Compound & Space group & System & Method & Result \\
\hline
CaMgSe2 & R3m & - & r2SCAN & lowest optical phonon at the zone centre (negative if imaginary) 102.4 cm⁻¹; mean lattice thermal conductivity at 300 K 4.072 W/(m K); lattice thermal conductivity across the c axis at 300 K 3.952 W/(m K); lattice thermal conductivity along the c axis at 300 K 4.311 W/(m K); mean lattice thermal conductivity at 300 K with a single isotope of each element 4.195 W/(m K) \\
rhombohedral TaV2C2 & R-3m, rhombohedral & - & PBEsol & lowest optical phonon at the zone centre (negative if imaginary) 170.5 cm⁻¹ \\
monoclinic Ga4AlAs3N2 & C2, monoclinic & under 12 GPa & r2SCAN & lowest optical phonon at the zone centre (negative if imaginary) 109.1 cm⁻¹ \\
tetragonal AgAlSnS4 & I-4, tetragonal & ε_biax = +0.8% in the (001) plane & r2SCAN & lowest optical phonon at the zone centre (negative if imaginary) 57.30 cm⁻¹; mean electronic relative permittivity 5.612; long-wavelength refractive index (mean over directions) 2.369; birefringence (extraordinary less ordinary index) -0.052 \\
stannite Cu2HgGeS4 & I-42m, tetragonal & +1% (110) biaxial strain, out-of-plane dimension fixed & PET-OMAD-S (machine-learned potential) & lowest optical phonon at the zone centre (negative if imaginary) 44.84 cm⁻¹ \\
tetragonal Li5InF8 & I-4m2, tetragonal & - & r2SCAN & lowest optical phonon at the zone centre (negative if imaginary) 75.64 cm⁻¹ \\
Ge3Si3C2 & Pmm2 & - & PET-OMat-S (machine-learned potential) & lowest optical phonon at the zone centre (negative if imaginary) 88.94 cm⁻¹ \\
hexagonal Ti4CuGaC2 & P-6m2, hexagonal & - & SevenNet-0 (machine-learned potential) & lowest optical phonon at the zone centre (negative if imaginary) 74.15 cm⁻¹ \\
cubic Rb2CaMgF6 & Fm-3m, cubic & under 4.5 GPa & HISS & lowest optical phonon at the zone centre (negative if imaginary) 77.11 cm⁻¹ \\
tetragonal YPtZnAl2 & I4mm, tetragonal & - & PBEsol & lowest optical phonon at the zone centre (negative if imaginary) 87.35 cm⁻¹; resistivity from phonons at 300 K (in the basal plane) 18.44 μΩ cm; resistivity from phonons at 300 K (along c) 24.24 μΩ cm; electron-phonon coupling constant λ 0.493; electrons' mean free path at 300 K 6.081 nm \\
ZnMnP & P4/nmm & - & r2SCAN & lowest optical phonon at the zone centre (negative if imaginary) 98.43 cm⁻¹ \\
hexagonal Ca3SeC3 & P-6m2, hexagonal & [0001] axis strained uniaxially by -1.5% & B3LYP & lowest optical phonon at the zone centre (negative if imaginary) 82.48 cm⁻¹ \\